According to ωB97M-V//ωB97X-D3(BJ), the CHI₂ + H⁻ channel of DEA to gaseous CH₂I₂ (remark: not checked against measurements) has a thermochemical threshold energy at 0 K of 3.34 eV.